Calculations on orthorhombic TlAg₂BS₃ [Pmmn] with r2SCAN yield a volume of 21.9 Å³/atom.
Calculations on RbNaCdSe2 [I-4m2] with r2SCAN+rVV10 yield a net moment of 0.00 μB/atom.
Calculations on trigonal sodium iron oxide NaFe₂O₃ [P3̄m1] with r2SCAN yield an energy of formation of -1.60 eV/atom.
With r2SCAN, we obtain for tetragonal strontium lanthanum vanadium oxide SrLaVO₄ [I4mm] a net moment of 0.00 μB/atom.
With HSEsol, we obtain for tetragonal barium magnesium cadmium telluride BaMg₂CdTe₄ [I4̄2m] a calculated band gap of 1.70 eV.
Calculations on triclinic FeVO₄·H₂O [P1̄] with r2SCAN+U yield a calculated band gap of 2.66 eV.
Calculations on half-Heusler LaPdBi with PBE yield a volume of 28.1 Å³/atom.
With PBE+U, we obtain for orthorhombic Cr₂O₃F [Pmc2₁] a net moment of 0.83 μB/atom.
With r2SCAN, we obtain for monoclinic intermetallic RhPtBi₄ [Cm] an energy of formation of -0.19 eV/atom.
Calculations on hexagonal intermetallic YbGa₂ [P6₃/mmc] with the free ion's multiplets yield a free f ion's effective moment at 300 K of 0.00 μB.
Measurements on FeVO4 (phase not stated) find a density of 3.65 g/cm³ (crystalline phase). Calculations on FeVO4 [I-4] with r2SCAN+U yield a density of 2.17 g/cm³.
Calculations on orthorhombic intermetallic Pd₂AgGa [Immm] with r2SCAN yield a volume of 15.2 Å³/atom.